DFT results

CoO₆SbSr₂ (P1̄); r2SCAN meta-GGA; largest atomic moment: 2.94 μB; magnetisation: 0.00 T; lead of parallel spins over the best other order: -28 meV per magnetic atom
Ga₂MnN₅Zn₂ (P1); r2SCAN+rVV10; largest atomic moment: 1.60 μB; magnetisation: 0.00 T; lead of parallel spins over the best other order: -6 meV per magnetic atom
As₂N₂U₃ (R3̄m); r2SCAN meta-GGA; largest atomic moment: 2.30 μB; magnetisation: 0.51 T; size of the spin polarisation at Fermi level: 98 %; lead of parallel spins over the best other order: 25 meV per magnetic atom
CaMn2F6 (C2/m); r2SCAN meta-GGA; largest atomic moment: 4.38 μB; magnetisation: 0.00 T; lead of parallel spins over the best other order: -9 meV per magnetic atom